First-principles data

1. amorphous InGaZnO4, O atom (bonded to 3 In and 1 Zn; 3.28 Å from the defect) at an O vacancy holding one H (charge +1; as H on metal; the missing O was bonded to 1 Ga and 3 Zn; nearest metals Zn at 1.8 Å, Zn at 1.9 Å, Zn at 2.6 Å, Ga at 3.0 Å and In at 3.4 Å): HSE06 on r2SCAN geometries (remark: such values missed their lab check; a learned potential made the glass) quadrupole coupling C_Q of ¹⁷O -3.39 MHz